Calculated properties

r2SCAN+rVV10 gives the band of the symmetric C-H stretch of CH3 bonded to Si (2 modes per cell) at the reacting site after the step O-H* + SiMe3(OMe) → O-SiMe2(OMe)* + CH4 on Q³ α-cristobalite SiO2(101) surface (4.9 SiOH nm⁻²) (lateral cell size 1.6 nm²) (remark: not checked against measurements; the product may have lower forms) an integrated IR absorption intensity per cell, polarised along the surface normal of 4.8 km/mol.
PBEsol predicts that the band of the rock of NH2 bonded to Si (2 modes per cell) at the reacting site after the step N-H* + SiMe3(NMe2) → N-SiMe3* + HNMe2 on Si(100)-(2×1), with one NH2 and one H on each dimer, and every NH2 on the same side of the row (1.2 nm² cell) (remark: not checked against measurements; the product may have lower forms) has an integrated IR absorption intensity per cell, polarised along the surface normal of 0.4 km/mol.
PBEsol gives the band of the scissor of CH2 bonded to C and Si (one mode per cell) at the reacting site after the step N-H* + Si(nPr)(OMe)3 → N-Si(nPr)(OMe)2* + MeOH on β-Si3N4(0001) with NH2 and NH coverages of 6.0 and 6.0 nm⁻² (lateral cell size 1.5 nm²) (remark: not checked against measurements; the product may have lower forms; rough, from few k-points) an absolute IR intensity A per cell (E ∥ surface, both directions summed) of 1.5 km/mol.
rev-vdW-DF2 gives the band of the antisymmetric C-H stretch of CH3 bonded to Al (2 modes per cell) at the reacting site before the step O-AlMe(OiPr)* + H2O → O-Al(OH)(OiPr)* + CH4 (earlier: AlMe2(OiPr) monomer binds at O-H and loses Me as CH4) on a-InGaZnO4 surface at a coverage of 6.9 OH/nm² (lateral cell size 1.2 nm²) (remark: not checked against measurements; one small patch, and a learned potential made the glass) an integrated IR absorption intensity per cell, polarised along the surface normal of 0.8 km/mol.